At the optB88-vdW//rev-vdW-DF2 level, Ir(hfac)* → Ir* + hfac* over Ir(100), hfac being hexafluoroacetylacetonate (hfac: hexafluoroacetylacetonate) (remark: the same calculation in rev-vdW-DF2 missed its lab check; an earlier saddle may be higher; no saddle was found on the path) shows a top of the proposed energy profile, referenced to the adsorbed reactant of 0.75 eV.